Simulation summary

Within LDA, Ti5Co4Ag (P4/mmm) is found to have an average DOS within approximately ±0.2 eV of the Fermi level of 1.366 states/eV per atom, a spin polarisation in the vicinity of the Fermi level of 2.05 % and a max. atomic spin moment m_s of 0.267 μB.
C9H4Cl3IO (P-1) (at 1.5 GPa) was studied in r2SCAN+D3(BJ)-ATM (remark: doubtful), where its effective mass of electrons equals 2.34 m0.
Within r²SCAN, Ca3NdPd4 (P4/mmm) is found to have an E_form of -0.70 eV atom⁻¹.
Mg2LaAs2 (P-3m1) (+4.5% biaxial strain in the (0001) plane, other dimensions held) was studied in revTPSS, where its average DOS within approximately ±0.2 eV of the Fermi level equals 0.436 states/eV per atom.
Within rev-vdW-DF2, gallium(II) sulfide (GaS) (R-3m) (+1.2% [11-20] uniaxial strain) is found to have an effective mass of electrons of 0.18 m0.
Within LDA, scandium(III) selenide (Sc2Se3) (Fddd) (+3% [001] uniaxial strain) is found to have a hole effective mass (harmonic mean over directions) of 0.323 m0.
AuCu3 (I4/mmm) was studied in HLE17, where its average DOS within approximately ±0.2 eV of the Fermi level equals 0.254 states/eV per atom and its ⟨v_F⟩ equals 12.28 10⁵ m/s.
AuInGeSe2S2 (C2) (+0.8% [100] uniaxial strain) was studied in PBEsol0, where its calculated min. direct gap equals 2.325 eV.
Within r2SCAN+rVV10, MnAl12 (Im-3) is found to have an average DOS within approximately ±0.4 eV of the Fermi level of 0.264 states/eV per atom.
Pt2CoAl3 (P4/mmm) was studied in MACE-MPA-0 (machine-learned potential), where its compression modulus equals 205 GPa.
Within TPSSh, C4H5F3O3 (P-1) (4.5 GPa) is found to have a calculated energy gap of 6.11 eV.
CrAg5 (Cmmm) was studied in PBEsol, where its total magnetic moment per atom equals 0.72 μB per atom.
Within LDA, CuGa2Te4 (I-42m) (relaxed from the Fmm2 structure) is found to have a volume of 27.1 A^3/atom.
Within rev-vdW-DF2, Y2Ag5Si2 (P4/mmm) is found to have an E_form of -0.24 eV atom⁻¹.
Cu4ZnGa3 (R-3m) was studied in PET-OMat-S (machine-learned potential), where its lowest zone-center optical phonon frequency (negative if imaginary) equals 34.16 cm^-1.
Within PBEsol, Ca2Sn4BiSb3 (Pm) (8 GPa) is found to have a maximum first-shell bond length around bismuth of 3.491 Å and a volumetric change of -11.84 %.
Within rev-vdW-DF2, WMo3S6Se2 (Imm2) (at 1 GPa) (remark: doubtful) is found to have an effective mass of electrons of 0.57 m0.
Mg4Ta2O9 (P3) was studied in LDA, where its average DOS within approximately ±0.4 eV of the Fermi level equals 0.382 states/eV per atom.
Within HSE06+D3, C2H4S2 (Pna2_1) (remark: doubtful: two programs disagree under rVV10) is found to have a lattice constant a of 12.65 Å and a b of 4.155 Å.
Within HSE06, NiPbH6 (R-3m) is found to have an E_form of 0.20 eV atom⁻¹.
Within HSE06+D3(BJ), SnPt3S8 (P-3m1) (on the lattice of SnPt3Se8) is found to have a calculated energy gap of 1.08 eV.
Hf6Co4Cu5Au (Amm2) (8 GPa) was studied in PET-MAD-S 1.6 (machine-learned potential), where its volume equals 14.6 A^3/atom.
Within r²SCAN, lanthanum lutetium oxide (LaLuO3) (P3m1) (+0.8% equibiaxial strain in (11-20)) (remark: doubtful) is found to have an effective mass of electrons of 1.18 m0.
Sn4GaS8 (F-43m) was studied in MS0, where its volume equals 23.8 A^3/atom.